DFT results

formula & symmetry & method & result \\
\hline
Y$_{6}$Si$_{2}$SbSe$_{3}$ & #12 & r²SCAN+rVV10 & unscreened plasma frequency 3.09 eV; Fermi velocity v$_{F}$ (rms) 7.10 ×10⁵ m/s; resistivity–mean free path product (ρλ) 37.7 ×10⁻¹⁶ Ω m²; ω$_{p}$,min 2.64 eV; plasma frequency along the direction where it is highest 3.44 eV; product of resistivity and electron mean free path along the most favourable axis 31.8 ×10⁻¹⁶ Ω m² \\
La$_{4}$RhIr$_{2}$ & #12 & r²SCAN & unscreened plasma frequency 3.47 eV; Fermi velocity v$_{F}$ (rms) 4.75 ×10⁵ m/s; resistivity–mean free path product (ρλ) 20.2 ×10⁻¹⁶ Ω m²; ω$_{p}$,min 3.30 eV; plasma frequency along the direction where it is highest 3.59 eV; product of resistivity and electron mean free path along the most favourable axis 18.4 ×10⁻¹⁶ Ω m² \\
La2YTe4 & I-42d & r²SCAN+rVV10 & unscreened plasma frequency 2.14 eV; Fermi velocity v$_{F}$ (rms) 2.57 ×10⁵ m/s; resistivity–mean free path product (ρλ) 28.7 ×10⁻¹⁶ Ω m²; ω$_{p}$,min 2.06 eV; plasma frequency along the direction where it is highest 2.18 eV; product of resistivity and electron mean free path along the most favourable axis 28.0 ×10⁻¹⁶ Ω m² \\
Sr2Rh3PdSb4 & P-4m2 & r²SCAN & unscreened plasma frequency 4.12 eV; Fermi velocity v$_{F}$ (rms) 5.25 ×10⁵ m/s; resistivity–mean free path product (ρλ) 16.2 ×10⁻¹⁶ Ω m²; ω$_{p}$,min 2.78 eV; plasma frequency along the direction where it is highest 4.65 eV; product of resistivity and electron mean free path along the most favourable axis 12.5 ×10⁻¹⁶ Ω m² \\
Sm$_{2}$Zn$_{17}$ & #194 & r²SCAN & unscreened plasma frequency 3.96 eV; Fermi velocity v$_{F}$ (rms) 6.48 ×10⁵ m/s; resistivity–mean free path product (ρλ) 21.8 ×10⁻¹⁶ Ω m²; ω$_{p}$,min 3.87 eV; plasma frequency along the direction where it is highest 4.13 eV; product of resistivity and electron mean free path along the most favourable axis 20.4 ×10⁻¹⁶ Ω m² \\
ScRhIrZn & #47 & r²SCAN & unscreened plasma frequency 5.45 eV; Fermi velocity v$_{F}$ (rms) 6.79 ×10⁵ m/s; resistivity–mean free path product (ρλ) 11.6 ×10⁻¹⁶ Ω m²; ω$_{p}$,min 5.01 eV; plasma frequency along the direction where it is highest 5.90 eV; product of resistivity and electron mean free path along the most favourable axis 10.6 ×10⁻¹⁶ Ω m² \\
Ba6Pt2IBr3 & C2/m & r²SCAN+rVV10 & unscreened plasma frequency 1.81 eV; Fermi velocity v$_{F}$ (rms) 3.52 ×10⁵ m/s; resistivity–mean free path product (ρλ) 55.7 ×10⁻¹⁶ Ω m²; ω$_{p}$,min 0.59 eV; plasma frequency along the direction where it is highest 2.71 eV; product of resistivity and electron mean free path along the most favourable axis 24.2 ×10⁻¹⁶ Ω m² \\
Ir3Zn7 & C2/m & r²SCAN & unscreened plasma frequency 4.86 eV; Fermi velocity v$_{F}$ (rms) 6.85 ×10⁵ m/s; resistivity–mean free path product (ρλ) 15.3 ×10⁻¹⁶ Ω m²; ω$_{p}$,min 3.85 eV; plasma frequency along the direction where it is highest 5.50 eV; product of resistivity and electron mean free path along the most favourable axis 12.2 ×10⁻¹⁶ Ω m² \\
Sr2LaAl2Sb4 & C2/m & r²SCAN+rVV10 & unscreened plasma frequency 2.47 eV; Fermi velocity v$_{F}$ (rms) 4.30 ×10⁵ m/s; resistivity–mean free path product (ρλ) 41.2 ×10⁻¹⁶ Ω m²; ω$_{p}$,min 1.17 eV; plasma frequency along the direction where it is highest 3.70 eV; product of resistivity and electron mean free path along the most favourable axis 22.3 ×10⁻¹⁶ Ω m² \\
MoMnCo$_{2}$ & #225 & r²SCAN & unscreened plasma frequency 3.40 eV; Fermi velocity v$_{F}$ (rms) 4.34 ×10⁵ m/s; resistivity–mean free path product (ρλ) 18.8 ×10⁻¹⁶ Ω m²; transport spin polarization 12 % \\
Zn3Ga3Al & P63/m & r²SCAN & unscreened plasma frequency 9.50 eV; Fermi velocity v$_{F}$ (rms) 12.7 ×10⁵ m/s; resistivity–mean free path product (ρλ) 7.25 ×10⁻¹⁶ Ω m²; ω$_{p}$,min 9.39 eV; plasma frequency along the direction where it is highest 9.72 eV; product of resistivity and electron mean free path along the most favourable axis 6.98 ×10⁻¹⁶ Ω m² \\
TbGa$_{2}$ & #191 & r²SCAN & unscreened plasma frequency 4.84 eV; Fermi velocity v$_{F}$ (rms) 7.14 ×10⁵ m/s; resistivity–mean free path product (ρλ) 15.5 ×10⁻¹⁶ Ω m²; ω$_{p}$,min 4.29 eV; plasma frequency along the direction where it is highest 5.10 eV; product of resistivity and electron mean free path along the most favourable axis 14.4 ×10⁻¹⁶ Ω m² \\
Mg$_{4}$Pd$_{3}$In$_{8}$ & #115 & r²SCAN & unscreened plasma frequency 6.01 eV; Fermi velocity v$_{F}$ (rms) 9.06 ×10⁵ m/s; resistivity–mean free path product (ρλ) 13.3 ×10⁻¹⁶ Ω m²; ω$_{p}$,min 5.30 eV; plasma frequency along the direction where it is highest 6.33 eV; product of resistivity and electron mean free path along the most favourable axis 12.1 ×10⁻¹⁶ Ω m² \\
Yb$_{2}$CdPb & #225 & r²SCAN & unscreened plasma frequency 3.21 eV; Fermi velocity v$_{F}$ (rms) 4.59 ×10⁵ m/s; resistivity–mean free path product (ρλ) 25.5 ×10⁻¹⁶ Ω m² \\
CaPd$_{2}$Au$_{5}$ & #55 & r²SCAN & unscreened plasma frequency 4.76 eV; Fermi velocity v$_{F}$ (rms) 8.05 ×10⁵ m/s; resistivity–mean free path product (ρλ) 18.6 ×10⁻¹⁶ Ω m²; ω$_{p}$,min 4.34 eV; plasma frequency along the direction where it is highest 4.99 eV; product of resistivity and electron mean free path along the most favourable axis 16.6 ×10⁻¹⁶ Ω m² \\
RhAl$_{6}$ & #63 & r²SCAN & unscreened plasma frequency 4.76 eV; Fermi velocity v$_{F}$ (rms) 6.08 ×10⁵ m/s; resistivity–mean free path product (ρλ) 14.5 ×10⁻¹⁶ Ω m²; ω$_{p}$,min 4.29 eV; plasma frequency along the direction where it is highest 5.51 eV; product of resistivity and electron mean free path along the most favourable axis 11.1 ×10⁻¹⁶ Ω m² \\
Hf$_{2}$PS$_{2}$ & #166 & r²SCAN+rVV10 & unscreened plasma frequency 3.89 eV; Fermi velocity v$_{F}$ (rms) 6.71 ×10⁵ m/s; resistivity–mean free path product (ρλ) 22.3 ×10⁻¹⁶ Ω m²; ω$_{p}$,min 1.08 eV; plasma frequency along the direction where it is highest 4.70 eV; product of resistivity and electron mean free path along the most favourable axis 15.3 ×10⁻¹⁶ Ω m² \\
La6Sn2CN & Fm-3m & r²SCAN & unscreened plasma frequency 3.57 eV; Fermi velocity v$_{F}$ (rms) 4.95 ×10⁵ m/s; resistivity–mean free path product (ρλ) 19.4 ×10⁻¹⁶ Ω m² \\
Sr4Au3In & Pmm2 & r²SCAN & unscreened plasma frequency 3.20 eV; Fermi velocity v$_{F}$ (rms) 4.43 ×10⁵ m/s; resistivity–mean free path product (ρλ) 24.6 ×10⁻¹⁶ Ω m²; ω$_{p}$,min 2.41 eV; plasma frequency along the direction where it is highest 3.85 eV; product of resistivity and electron mean free path along the most favourable axis 18.8 ×10⁻¹⁶ Ω m² \\
La$_{3}$PSe$_{2}$ & #15 & r²SCAN+rVV10 & unscreened plasma frequency 4.12 eV; Fermi velocity v$_{F}$ (rms) 6.48 ×10⁵ m/s; resistivity–mean free path product (ρλ) 19.6 ×10⁻¹⁶ Ω m²; ω$_{p}$,min 3.82 eV; plasma frequency along the direction where it is highest 4.31 eV; product of resistivity and electron mean free path along the most favourable axis 18.1 ×10⁻¹⁶ Ω m² \\
Nb$_{6}$WRh & #200 & r²SCAN & unscreened plasma frequency 3.84 eV; Fermi velocity v$_{F}$ (rms) 3.46 ×10⁵ m/s; resistivity–mean free path product (ρλ) 12.5 ×10⁻¹⁶ Ω m² \\
ScIr$_{3}$ & #139 & r²SCAN & unscreened plasma frequency 4.65 eV; Fermi velocity v$_{F}$ (rms) 4.40 ×10⁵ m/s; resistivity–mean free path product (ρλ) 11.1 ×10⁻¹⁶ Ω m²; ω$_{p}$,min 3.09 eV; plasma frequency along the direction where it is highest 5.26 eV; product of resistivity and electron mean free path along the most favourable axis 8.70 ×10⁻¹⁶ Ω m² \\
Ba$_{6}$PdAg$_{2}$Au & #14 & r²SCAN & unscreened plasma frequency 1.69 eV; Fermi velocity v$_{F}$ (rms) 2.64 ×10⁵ m/s; resistivity–mean free path product (ρλ) 48.8 ×10⁻¹⁶ Ω m²; ω$_{p}$,min 1.46 eV; plasma frequency along the direction where it is highest 1.91 eV; product of resistivity and electron mean free path along the most favourable axis 41.1 ×10⁻¹⁶ Ω m² \\
Ba3CaAg4 & P4/mmm & r²SCAN & unscreened plasma frequency 3.91 eV; Fermi velocity v$_{F}$ (rms) 4.82 ×10⁵ m/s; resistivity–mean free path product (ρλ) 16.8 ×10⁻¹⁶ Ω m²; ω$_{p}$,min 3.87 eV; plasma frequency along the direction where it is highest 3.99 eV; product of resistivity and electron mean free path along the most favourable axis 16.4 ×10⁻¹⁶ Ω m² \\
BaNiNpSe$_{3}$ & #63 & r²SCAN+rVV10 & unscreened plasma frequency 1.32 eV; Fermi velocity v$_{F}$ (rms) 2.09 ×10⁵ m/s; resistivity–mean free path product (ρλ) 63.0 ×10⁻¹⁶ Ω m²; ω$_{p}$,min 0.63 eV; plasma frequency along the direction where it is highest 1.68 eV; product of resistivity and electron mean free path along the most favourable axis 38.5 ×10⁻¹⁶ Ω m² \\
LaMnNi4 & Cmmm & r²SCAN & unscreened plasma frequency 3.83 eV; Fermi velocity v$_{F}$ (rms) 3.60 ×10⁵ m/s; resistivity–mean free path product (ρλ) 13.7 ×10⁻¹⁶ Ω m²; ω$_{p}$,min 3.54 eV; plasma frequency along the direction where it is highest 4.30 eV; product of resistivity and electron mean free path along the most favourable axis 11.2 ×10⁻¹⁶ Ω m² \\
LaYGeSe & #160 & r²SCAN+rVV10 & unscreened plasma frequency 1.69 eV; Fermi velocity v$_{F}$ (rms) 4.61 ×10⁵ m/s; resistivity–mean free path product (ρλ) 84.0 ×10⁻¹⁶ Ω m²; ω$_{p}$,min 1.52 eV; plasma frequency along the direction where it is highest 1.76 eV; product of resistivity and electron mean free path along the most favourable axis 77.2 ×10⁻¹⁶ Ω m² \\
ThPSe & P4/nmm & r²SCAN & unscreened plasma frequency 4.70 eV; Fermi velocity v$_{F}$ (rms) 9.30 ×10⁵ m/s; resistivity–mean free path product (ρλ) 21.4 ×10⁻¹⁶ Ω m²; ω$_{p}$,min 0.92 eV; plasma frequency along the direction where it is highest 5.72 eV; product of resistivity and electron mean free path along the most favourable axis 14.6 ×10⁻¹⁶ Ω m² \\
Sc2AuAl3 & R-3m & r²SCAN & unscreened plasma frequency 4.74 eV; Fermi velocity v$_{F}$ (rms) 5.05 ×10⁵ m/s; resistivity–mean free path product (ρλ) 11.8 ×10⁻¹⁶ Ω m²; ω$_{p}$,min 4.58 eV; plasma frequency along the direction where it is highest 5.04 eV; product of resistivity and electron mean free path along the most favourable axis 10.4 ×10⁻¹⁶ Ω m² \\
CaLa$_{2}$Te$_{3}$ & #164 & r²SCAN+rVV10 & unscreened plasma frequency 2.95 eV; Fermi velocity v$_{F}$ (rms) 4.84 ×10⁵ m/s; resistivity–mean free path product (ρλ) 29.3 ×10⁻¹⁶ Ω m²; ω$_{p}$,min 1.49 eV; plasma frequency along the direction where it is highest 3.45 eV; product of resistivity and electron mean free path along the most favourable axis 21.8 ×10⁻¹⁶ Ω m² \\
MoRh$_{2}$Pt$_{6}$ & #136 & r²SCAN & unscreened plasma frequency 4.59 eV; Fermi velocity v$_{F}$ (rms) 3.43 ×10⁵ m/s; resistivity–mean free path product (ρλ) 9.21 ×10⁻¹⁶ Ω m²; ω$_{p}$,min 4.34 eV; plasma frequency along the direction where it is highest 4.72 eV; product of resistivity and electron mean free path along the most favourable axis 8.75 ×10⁻¹⁶ Ω m² \\
Sc$_{3}$S$_{4}$ & #65 & r²SCAN & unscreened plasma frequency 3.70 eV; Fermi velocity v$_{F}$ (rms) 6.40 ×10⁵ m/s; resistivity–mean free path product (ρλ) 23.3 ×10⁻¹⁶ Ω m²; ω$_{p}$,min 3.27 eV; plasma frequency along the direction where it is highest 3.95 eV; product of resistivity and electron mean free path along the most favourable axis 21.3 ×10⁻¹⁶ Ω m² \\